Calculated properties

Ru(cyclo[CCHCHCHCH]) adsorbed on Ru(0001) precovered with 3.9 CN per nm², lateral cell area: 1.02 nm² by rev-vdW-DF2 → shortest Ru(adsorbate)–Ru(surface) bond length 2.64 Å, d(C_ads–Ru_surf), shortest 2.10 Å, longest Ru-C bond length in the adsorbate 2.30 Å, longest C–C bond in the adsorbed species 1.46 Å